First-principles data

Holes in rhombohedral PbK4F6 (R-3c, No. 167) was studied in r²SCAN + spin-orbit coupling (remark: The holes are so heavy that they may hop rather than move in bands, which the calculation assumes), where its Seebeck coefficient S at T = 600 K and doping concentration 1e+18 cm⁻³ equals 797 μV K⁻¹, its Seebeck coefficient S at T = 600 K and doping concentration 1e+19 cm⁻³ equals 599 μV K⁻¹, its Seebeck coefficient S at T = 600 K and doping concentration 1e+20 cm⁻³ equals 400 μV K⁻¹ and its Seebeck coefficient S at T = 600 K and doping concentration 1e+21 cm⁻³ equals 200 μV K⁻¹.

Holes in tetragonal CdBaPF (P4/nmm, No. 129) was studied in HSE06 + spin-orbit coupling, where its Seebeck coefficient S at T = 600 K and doping concentration 1e+18 cm⁻³ equals 663 μV K⁻¹, its Seebeck coefficient S at T = 600 K and doping concentration 1e+19 cm⁻³ equals 465 μV K⁻¹, its Seebeck coefficient S at T = 600 K and doping concentration 1e+20 cm⁻³ equals 269 μV K⁻¹ and its Seebeck coefficient S at T = 600 K and doping concentration 1e+21 cm⁻³ equals 83 μV K⁻¹.

Within r²SCAN + spin-orbit coupling, holes in monoclinic Cd4SiS6 (Cc, No. 9) is found to have a Seebeck coefficient S at T = 600 K and doping concentration 1e+18 cm⁻³ of 710 μV K⁻¹, a Seebeck coefficient S at T = 600 K and doping concentration 1e+19 cm⁻³ of 512 μV K⁻¹, a Seebeck coefficient S at T = 600 K and doping concentration 1e+20 cm⁻³ of 317 μV K⁻¹ and a Seebeck coefficient S at T = 600 K and doping concentration 1e+21 cm⁻³ of 145 μV K⁻¹.

Electrons in AgCu2SbS4 (I-42m) was studied in r²SCAN + spin-orbit coupling (remark: The undoped crystal's own electrons and holes change the coefficient by 10 μV/K or more up to 10¹⁸ per cm³ at 300 K, up to 10¹⁹ at 600 K and up to 10²⁰ at 900 K, and the second set's often at heavier doping and lower temperature too. Those values hang on the gap, and on giving electrons and holes the same relaxation time. r2SCAN usually makes a gap too narrow. HSE06 gives these bands a gap of 0.72 eV), where its Seebeck coefficient S at T = 600 K and doping concentration 1e+18 cm⁻³ equals -48 μV K⁻¹, its Seebeck coefficient S at T = 600 K and doping concentration 1e+19 cm⁻³ equals -98 μV K⁻¹, its Seebeck coefficient S at T = 600 K and doping concentration 1e+20 cm⁻³ equals -130 μV K⁻¹ and its Seebeck coefficient S at T = 600 K and doping concentration 1e+21 cm⁻³ equals -71 μV K⁻¹.

Within r²SCAN + spin-orbit coupling, electrons in beta-Si3N4 (P63/m) is found to have a Seebeck coefficient S at T = 600 K and doping concentration 1e+18 cm⁻³ of -575 μV K⁻¹, a Seebeck coefficient S at T = 600 K and doping concentration 1e+19 cm⁻³ of -379 μV K⁻¹, a Seebeck coefficient S at T = 600 K and doping concentration 1e+20 cm⁻³ of -205 μV K⁻¹ and a Seebeck coefficient S at T = 600 K and doping concentration 1e+21 cm⁻³ of -129 μV K⁻¹.

Within r²SCAN + spin-orbit coupling, electrons in HfFeIrAl (F-43m) (remark: The undoped crystal's own electrons and holes change the coefficient by 10 μV/K or more up to 10¹⁹ per cm³ at 600 K and up to 10²⁰ at 900 K, and the second set's often at heavier doping and lower temperature too. Those values, of which some even have their sign reversed, hang on the gap, and on giving electrons and holes the same relaxation time. HSE06 gives these bands a gap of 1.40 eV) is found to have a Seebeck coefficient S at T = 600 K and doping concentration 1e+18 cm⁻³ of -51 μV K⁻¹, a Seebeck coefficient S at T = 600 K and doping concentration 1e+19 cm⁻³ of -478 μV K⁻¹, a Seebeck coefficient S at T = 600 K and doping concentration 1e+20 cm⁻³ of -361 μV K⁻¹ and a Seebeck coefficient S at T = 600 K and doping concentration 1e+21 cm⁻³ of -174 μV K⁻¹.

Within HSE06 + spin-orbit coupling, electrons in Ba3Si2As4 (C2/c) is found to have a Seebeck coefficient S at T = 600 K and doping concentration 1e+18 cm⁻³ of -536 μV K⁻¹, a Seebeck coefficient S at T = 600 K and doping concentration 1e+19 cm⁻³ of -342 μV K⁻¹, a Seebeck coefficient S at T = 600 K and doping concentration 1e+20 cm⁻³ of -175 μV K⁻¹ and a Seebeck coefficient S at T = 600 K and doping concentration 1e+21 cm⁻³ of -60 μV K⁻¹.

Within HSE06 + spin-orbit coupling, holes in monoclinic SnCdAsP (Cc, No. 9) is found to have a Seebeck coefficient S at T = 600 K and doping concentration 1e+18 cm⁻³ of 552 μV K⁻¹, a Seebeck coefficient S at T = 600 K and doping concentration 1e+19 cm⁻³ of 360 μV K⁻¹, a Seebeck coefficient S at T = 600 K and doping concentration 1e+20 cm⁻³ of 194 μV K⁻¹ and a Seebeck coefficient S at T = 600 K and doping concentration 1e+21 cm⁻³ of 79 μV K⁻¹.

Within r²SCAN + spin-orbit coupling, holes in monoclinic MoBa2O3F4 (Cc, No. 9) (remark: The holes are so heavy that they may hop rather than move in bands, which the calculation assumes) is found to have a Seebeck coefficient S at T = 600 K and doping concentration 1e+18 cm⁻³ of 815 μV K⁻¹, a Seebeck coefficient S at T = 600 K and doping concentration 1e+19 cm⁻³ of 617 μV K⁻¹, a Seebeck coefficient S at T = 600 K and doping concentration 1e+20 cm⁻³ of 418 μV K⁻¹ and a Seebeck coefficient S at T = 600 K and doping concentration 1e+21 cm⁻³ of 217 μV K⁻¹.

Holes in orthorhombic Cs2P3 (Fmmm, No. 69) was studied in HSE06 + spin-orbit coupling, where its Seebeck coefficient S at T = 600 K and doping concentration 1e+18 cm⁻³ equals 586 μV K⁻¹, its Seebeck coefficient S at T = 600 K and doping concentration 1e+19 cm⁻³ equals 389 μV K⁻¹, its Seebeck coefficient S at T = 600 K and doping concentration 1e+20 cm⁻³ equals 205 μV K⁻¹ and its Seebeck coefficient S at T = 600 K and doping concentration 1e+21 cm⁻³ equals 81 μV K⁻¹.

Within r²SCAN + spin-orbit coupling, holes in tetragonal Hf2SrBa2O7 (I4/mmm, No. 139) is found to have a Seebeck coefficient S at T = 600 K and doping concentration 1e+18 cm⁻³ of 840 μV K⁻¹, a Seebeck coefficient S at T = 600 K and doping concentration 1e+19 cm⁻³ of 641 μV K⁻¹, a Seebeck coefficient S at T = 600 K and doping concentration 1e+20 cm⁻³ of 443 μV K⁻¹ and a Seebeck coefficient S at T = 600 K and doping concentration 1e+21 cm⁻³ of 246 μV K⁻¹.

Electrons in LaYO2(O2) (Cm) was studied in r²SCAN + spin-orbit coupling, where its Seebeck coefficient S at T = 600 K and doping concentration 1e+18 cm⁻³ equals -738 μV K⁻¹, its Seebeck coefficient S at T = 600 K and doping concentration 1e+19 cm⁻³ equals -540 μV K⁻¹, its Seebeck coefficient S at T = 600 K and doping concentration 1e+20 cm⁻³ equals -344 μV K⁻¹ and its Seebeck coefficient S at T = 600 K and doping concentration 1e+21 cm⁻³ equals -165 μV K⁻¹.

CB electrons in monoclinic Ta3YO9 (P21/m, No. 11) was studied in r²SCAN + spin-orbit coupling, where its Seebeck coefficient S at T = 600 K and doping concentration 1e+18 cm⁻³ equals -682 μV K⁻¹, its Seebeck coefficient S at T = 600 K and doping concentration 1e+19 cm⁻³ equals -484 μV K⁻¹, its Seebeck coefficient S at T = 600 K and doping concentration 1e+20 cm⁻³ equals -290 μV K⁻¹ and its Seebeck coefficient S at T = 600 K and doping concentration 1e+21 cm⁻³ equals -118 μV K⁻¹.

Within r²SCAN + spin-orbit coupling, CB electrons in rhombohedral Pt2KS3 (R-3m, No. 166) is found to have a Seebeck coefficient S at T = 600 K and doping concentration 1e+18 cm⁻³ of -621 μV K⁻¹, a Seebeck coefficient S at T = 600 K and doping concentration 1e+19 cm⁻³ of -423 μV K⁻¹, a Seebeck coefficient S at T = 600 K and doping concentration 1e+20 cm⁻³ of -232 μV K⁻¹ and a Seebeck coefficient S at T = 600 K and doping concentration 1e+21 cm⁻³ of -76 μV K⁻¹.

Electrons in Rb2LiPO4 (Cmc21) was studied in r²SCAN + spin-orbit coupling, where its Seebeck coefficient S at T = 600 K and doping concentration 1e+18 cm⁻³ equals -485 μV K⁻¹, its Seebeck coefficient S at T = 600 K and doping concentration 1e+19 cm⁻³ equals -290 μV K⁻¹ and its Seebeck coefficient S at T = 600 K and doping concentration 1e+20 cm⁻³ equals -118 μV K⁻¹.

Holes in Mg2NF (I41/amd) was studied in HSE06 + spin-orbit coupling, where its Seebeck coefficient S at T = 600 K and doping concentration 1e+18 cm⁻³ equals 766 μV K⁻¹, its Seebeck coefficient S at T = 600 K and doping concentration 1e+19 cm⁻³ equals 568 μV K⁻¹, its Seebeck coefficient S at T = 600 K and doping concentration 1e+20 cm⁻³ equals 369 μV K⁻¹ and its Seebeck coefficient S at T = 600 K and doping concentration 1e+21 cm⁻³ equals 174 μV K⁻¹.

Holes in monoclinic Ga2ZnSe2S2 (C2, No. 5) was studied in HSE06 + spin-orbit coupling, where its Seebeck coefficient S at T = 600 K and doping concentration 1e+18 cm⁻³ equals 629 μV K⁻¹, its Seebeck coefficient S at T = 600 K and doping concentration 1e+19 cm⁻³ equals 433 μV K⁻¹, its Seebeck coefficient S at T = 600 K and doping concentration 1e+20 cm⁻³ equals 253 μV K⁻¹ and its Seebeck coefficient S at T = 600 K and doping concentration 1e+21 cm⁻³ equals 126 μV K⁻¹.

Within HSE06 + spin-orbit coupling, CB electrons in rhombohedral CuBa2O2F (R-3m, No. 166) is found to have a Seebeck coefficient S at T = 600 K and doping concentration 1e+18 cm⁻³ of -715 μV K⁻¹, a Seebeck coefficient S at T = 600 K and doping concentration 1e+19 cm⁻³ of -517 μV K⁻¹, a Seebeck coefficient S at T = 600 K and doping concentration 1e+20 cm⁻³ of -320 μV K⁻¹ and a Seebeck coefficient S at T = 600 K and doping concentration 1e+21 cm⁻³ of -138 μV K⁻¹.

Within r²SCAN + spin-orbit coupling, holes in orthorhombic In2BiS4 (Imma, No. 74) (remark: The undoped crystal's own electrons and holes change the coefficient by 10 μV/K or more up to 10²¹ per cm³ at 300 K, up to 10²¹ at 600 K and up to 10²¹ at 900 K, and the second set's often at heavier doping and lower temperature too. Those values, of which some even have their sign reversed, hang on the overlap, and on giving electrons and holes the same relaxation time. r2SCAN can close a real gap. HSE06 gives these bands no gap) is found to have a Seebeck coefficient S at T = 600 K and doping concentration 1e+18 cm⁻³ of -6 μV K⁻¹, a Seebeck coefficient S at T = 600 K and doping concentration 1e+19 cm⁻³ of -6 μV K⁻¹, a Seebeck coefficient S at T = 600 K and doping concentration 1e+20 cm⁻³ of -7 μV K⁻¹ and a Seebeck coefficient S at T = 600 K and doping concentration 1e+21 cm⁻³ of -11 μV K⁻¹.

Within r²SCAN + spin-orbit coupling, electrons in half-Heusler ErNiSb (F-43m) (remark: The undoped crystal's own electrons and holes change the coefficient by 10 μV/K or more up to 10¹⁹ per cm³ at 600 K and up to 10²⁰ at 900 K, and the second set's often at heavier doping and lower temperature too. Those values, of which some even have their sign reversed, hang on the gap, and on giving electrons and holes the same relaxation time. In the DFT code and without spin-orbit coupling, HSE06 gives these bands a gap of 0.42 eV) is found to have a Seebeck coefficient S at T = 600 K and doping concentration 1e+18 cm⁻³ of 0 μV K⁻¹, a Seebeck coefficient S at T = 600 K and doping concentration 1e+19 cm⁻³ of -341 μV K⁻¹, a Seebeck coefficient S at T = 600 K and doping concentration 1e+20 cm⁻³ of -290 μV K⁻¹ and a Seebeck coefficient S at T = 600 K and doping concentration 1e+21 cm⁻³ of -110 μV K⁻¹.

Within r²SCAN + spin-orbit coupling, holes in tetragonal Bi2O2Se (I4/mmm, No. 139) (remark: The undoped crystal's own electrons and holes change the coefficient by 10 μV/K or more up to 10¹⁸ per cm³ at 600 K and up to 10¹⁹ at 900 K, and the second set's often at heavier doping and lower temperature too. Those values, of which some even have their sign reversed, hang on the gap, and on giving electrons and holes the same relaxation time. r2SCAN usually makes a gap too narrow. HSE06 gives these bands a gap of 0.82 eV) is found to have a Seebeck coefficient S at T = 600 K and doping concentration 1e+18 cm⁻³ of 510 μV K⁻¹, a Seebeck coefficient S at T = 600 K and doping concentration 1e+19 cm⁻³ of 525 μV K⁻¹, a Seebeck coefficient S at T = 600 K and doping concentration 1e+20 cm⁻³ of 332 μV K⁻¹ and a Seebeck coefficient S at T = 600 K and doping concentration 1e+21 cm⁻³ of 163 μV K⁻¹.

Within r²SCAN + spin-orbit coupling, CB electrons in monoclinic MgBa2B2S6 (C2/m, No. 12) is found to have a Seebeck coefficient S at T = 600 K and doping concentration 1e+18 cm⁻³ of -614 μV K⁻¹, a Seebeck coefficient S at T = 600 K and doping concentration 1e+19 cm⁻³ of -416 μV K⁻¹, a Seebeck coefficient S at T = 600 K and doping concentration 1e+20 cm⁻³ of -223 μV K⁻¹ and a Seebeck coefficient S at T = 600 K and doping concentration 1e+21 cm⁻³ of -63 μV K⁻¹.

Within HSE06 + spin-orbit coupling, CB electrons in tetragonal In3Cs2 (I4/mmm, No. 139) is found to have a Seebeck coefficient S at T = 600 K and doping concentration 1e+18 cm⁻³ of -160 μV K⁻¹, a Seebeck coefficient S at T = 600 K and doping concentration 1e+19 cm⁻³ of -186 μV K⁻¹, a Seebeck coefficient S at T = 600 K and doping concentration 1e+20 cm⁻³ of -97 μV K⁻¹ and a Seebeck coefficient S at T = 600 K and doping concentration 1e+21 cm⁻³ of -46 μV K⁻¹.

Within HSE06 + spin-orbit coupling, CB electrons in tetragonal SnAgSeF (P4/nmm, No. 129) is found to have a Seebeck coefficient S at T = 600 K and doping concentration 1e+18 cm⁻³ of -676 μV K⁻¹, a Seebeck coefficient S at T = 600 K and doping concentration 1e+19 cm⁻³ of -478 μV K⁻¹, a Seebeck coefficient S at T = 600 K and doping concentration 1e+20 cm⁻³ of -284 μV K⁻¹ and a Seebeck coefficient S at T = 600 K and doping concentration 1e+21 cm⁻³ of -111 μV K⁻¹.